Computed values

According to r2SCAN+rVV10, the band of the bend of OH bonded to Si (the highest in wavenumber of 3 such; one mode per cell) at the reacting site after the step O-H* + RuCpEt(CO)2 → O-Ru(C5H5)(CO)2* + C2H6 on low-cristobalite SiO$_{2}$(101) (single-silanol coverage: 4.9 nm⁻²) (cell covering 1.6 square nanometres) (remark: not checked against measurements; the product may have lower forms) has an out-of-plane IR intensity per cell of 57 km/mol.